Calculated properties

crystal & space group & system & functional & remark & result & experiment \\
\hline
clausthalite (lead monoselenide) & - & - & r²SCAN & - & bulk modulus 52 GPa & bulk modulus = 48.5 GPa \\
SnPbTl2IBr5 & Pmmm & - & vdW-DF-C09 & doubtful: it includes the strain energy of another functional's geometry & formation energy -1.00 eV per atom & - \\
Ga7Pd3 & Im-3m & - & GGA-PBEsol & - & density of states within about 0.4 eV of the Fermi level 0.235 states/eV per atom & - \\
Sb2PCl & P3m1 & - & LDA & - & volume 24.6 Å³ per atom & - \\
ordered Zr0.25Ti0.75O2 & P-4m2 & (001) biaxial strain, ε = +2.4% & GGA-PBE & - & energy relative to the unstrained cell 11.00 meV/atom; mean in-plane stress, positive in tension 6.079 GPa & - \\
Hf3W3C5 & Cm & +0.5% biaxial strain in the (001) plane & GGA-PBEsol & - & density of states within about 0.4 eV of the Fermi level 0.355 states/eV per atom; energy relative to the unstrained cell 0.877 meV/atom; mean in-plane stress, positive in tension 2.428 GPa & - \\
zincblende Si0.5Ge0.5 & - & (001) biaxial strain, ε = -1% & GFN1-xTB (tight binding) & - & calculated smallest direct gap 1.839 eV & - \\
CsRbSiBrI5 & Imm2 & +1.6% biaxial strain in the (001) plane & r²SCAN & - & volume 41.6 Å³ per atom & - \\
Co2Hf & Fd-3m & under an applied pressure of 6 GPa & LDA & - & lowest optical phonon at the zone centre (negative if imaginary) 108.0 cm⁻¹ & - \\
B2NAs & P3m1 & under an applied pressure of 2 GPa & rev-vdW-DF2 & - & density of states within about 0.4 eV of the Fermi level 0.165 states/eV per atom & - \\
NiMoSi4 & R-3m & under an applied pressure of 2.5 GPa & WC & doubtful & density of states within about 0.2 eV of the Fermi level 0.246 states/eV per atom & - \\
PbSi2CGe2 & P3m1 & - & GGA-PBE & doubtful & density of states within about 0.2 eV of the Fermi level 0.312 states/eV per atom & - \\